compound  symmetry  system  theory  remark  result
pentatungsten trisilicide (W5Si3)  I4/mcm  Si interstitial  PBEsol + transition-state theory with r2SCAN vibrations  the same calculation in r2SCAN missed its lab check on diffusion in compounds; the barrier is too low for transition-state theory  base-10 logarithm of the c-axis defect diffusivity in cm²/s at 300 °C -3.6
ZrSi  Cmcm  interstitial Zr  RPBE + transition-state theory with r2SCAN vibrations  the same calculation in r2SCAN missed its lab check on diffusion in compounds; its lowest form is Zr on Si's site plus Si interstitial; a lower path may exist  base-10 logarithm of the c-axis defect diffusivity in cm²/s at 300 °C -13.3
isolated Al adatom on tetragonal D0_22 Al3Ti(001) with Al termination  -  non-reconstructed surface, lowest-γ termination  RPBE + transition-state theory with r2SCAN vibrations  the same calculation in r2SCAN missed its lab check on pure metals' adatoms  base-10 logarithm of the defect diffusion coefficient (cm²/s) at 300 °C -7.7; log10 of the surface diffusion coefficient for mass transport times layer thickness, δD_s in cm³/s, at 100 °C for the stoichiometric crystal -23.8; log10 of the surface diffusion coefficient for mass transport times layer thickness, δD_s in cm³/s, at 300 °C for the stoichiometric crystal -19.0; log10 of the surface diffusion coefficient for mass transport times layer thickness, δD_s in cm³/s, at 400 °C for the stoichiometric crystal -17.6
AuAl  P21/m  Au interstitial, lattice parameter β = 92 deg  RPBE + transition-state theory with r2SCAN vibrations  the same calculation in r2SCAN missed its lab check on diffusion in compounds  log₁₀(D_def/(cm² s⁻¹)) at 300 °C across (001) -8.8